We ran optB88-vdW//rev-vdW-DF2 on SiF3 on Mo3Si(110) with Si termination and an F precoverage of 14.8 per nm² (supercell area of 1.35 nm²) (remark: the same calculation in rev-vdW-DF2 missed its lab check on clean surfaces; the surface itself rearranges; the layer rearranges into a higher form than its reference, and a lower one may exist; the layer has a lower arrangement that the search missed; may include a further rebuilding of the surface) and found that its formation energy (gas-phase references: HF, SiH4, H2) is -3.91 eV and its ΔE_ads relative to the clean surface (positive = weaker adsorption) is 0.89 eV.

When a 4-atom Zn cluster on TiN(111), with a full layer of NH in the places of the next N (lowest form found, unreacted with the surface) is calculated with DFT-PBEsol (remark: the same calculation in r2SCAN+rVV10 missed its lab check; includes a change of depth between the clusters; an idealized termination), the energy cost of splitting off one atom as an isolated adatom is 1.03 eV and the splitting energy into 2-atom + 2-atom adsorbed clusters is 1.36 eV.

When an O atom (bonded to 2 Ga and 1 Zn; to 2 Ga and 2 Zn without the defect; 4.00 Å from the defect) at interstitial H (charge -1; as H on metal; nearest metals Zn at 1.6 Å, Zn at 1.7 Å, Ga at 2.8 Å, Ga at 3.3 Å and Zn at 3.4 Å) in non-crystalline Ga-Zn oxide of metal composition Ga:Zn = 1:1 is calculated with DFT (r2SCAN) (remark: not checked against measurements; a learned potential made the glass; usually not the lowest form at this charge; includes a lasting rearrangement of the glass; without the cell's charged background, about 0.2 eV higher per unit of positive charge; with the core hole its sign may differ), the initial-state O 1s binding energy relative to the average for oxygen in the defect-free film is 0.17 eV and the initial-state O 1s core-level binding energy shift relative to the same atom in the defect-free structure is -0.70 eV.

When Be replacing Ga adjacent to Fe replacing Ga in gallium nitride GaN (charge 0, spin 3, about C1 symmetry, nucleus: Ga with 4 N at 1.95 Å, 3.17 Å from the atom with the most spin) is calculated with PBEsol on HSE06 geometries (remark: a state with opposed spins is lower; not HSE06's ground state; not a gapped ground state in this method), the CQ(⁶⁹Ga) is 3.55 MHz and the site spin magnetisation (Voronoi-cell integration) is 0.013 electrons.

When Ga_As defect near the interface between Al2O3 and As-terminated GaAs(001) (6.5 Å into the GaAs from interface 2, the lower As-terminated (001) face of GaAs against Al2O3, at a site bonded to 4 Ga, Fermi level at the VBM of GaAs, against α-Ga and grey As) is calculated with HISS (remark: one site in one model; a hybrid's energy for a metal is a doubtful reference; not checked against measurements), the E^f (q = -1) is 3.27 eV and the E^f (q = -2) is 4.23 eV.

When the reaction CHCC* → CH* + C2* on Al/Cu-terminated η2-CuAl(001) (axes b < c < a) is calculated with r2SCAN+rVV10//rev-vdW-DF2 (remark: not checked against measurements), the ΔE_rxn (species adsorbed separately) is 0.31 eV.

When the band of the C-C stretch of CH3 bonded to C (mixed with the rock of CH3 bonded to C; the lower in wavenumber of 2 such; one mode per cell) at the reacting site after the step OH* + EtSH → SEt* + H2O on hydroxylated monoclinic HfO2(-111), with 2.3 terminal OH and 2.3 bridging OH per nm² (1.3 nm² cell) is calculated with DFT-PBEsol (remark: not checked against measurements; the product may have lower forms; rough, from few k-points), the IR intensity per cell summed over both in-plane directions is 9.4 km/mol.

We ran HSE06-D3(BJ)//r2SCAN+rVV10 on the reaction PH2C(CH3)3(g) → PHC(CH3)3* + H* (dissociative adsorption; PHC(CH3)3 goes to the In atom and H to the P atom) at two bonded surface atoms (bare In and bare P) on bare InP(111)A-(2×2) (1.80 nm² supercell) (remark: not checked against measurements) and found that its adsorption energy before reaction (negative if bound) is -0.98 eV and its energy of the product relative to the separated reactants is -0.86 eV.